Computed values

Calculations on Ti3HfCN3 (Amm2) with rVV10 (remark: doubtful: it includes the strain energy of another functional's geometry) yield an E_form of -1.51 eV atom⁻¹.
With PBE+U, we obtain for γ-nickel orthosilicate (spins antiparallel between neighbouring (001) planes) a net spin moment of 0.00 μB per atom.
With DFT (LDA), we obtain for ordered Mg0.5Zn0.5O (C2/m) an E_form of -2.33 eV atom⁻¹.
With DFT-PBE, we obtain for orthorhombic barium iodide (+0.75% [100] uniaxial strain) a strain-induced change in total energy of 0.152 meV per atom and a tension-positive uniaxial stress of 0.146 GPa.
Calculations on MgGeO2 (Cmc21) with DFT-PBEsol yield a cell length a of 4.265 Å, a lattice parameter b of 4.483 Å, a unit-cell edge length c of 9.902 Å, a crystal density of 4.524 g/cm^3 and a mean distance to the closest neighbouring atom of 1.933 Å.
With DFT (LDA), we obtain for an isolated sheet of SnNbS4 (uniaxially strained in-plane by +0.75%, normal to a shortest lattice vector) an electronic DOS in a window of about ±0.2 eV centered on the Fermi energy of 0.442 states/eV per atom, a strain-induced change in total energy of 0.456 meV per atom and a uniaxial stress (tension positive) of 0.532 N/m.
Calculations on Al2ZnP2I2 (R3m) with MACE-MPA-0 (machine-learned potential) (remark: doubtful: it includes the strain energy of another functional's geometry) yield an E_form of -0.25 eV atom⁻¹.
With GFN1-xTB (tight binding), we obtain for Ge3Si2C (Cm) an electronic DOS in a window of about ±0.4 eV centered on the Fermi energy of 0.119 states/eV per atom.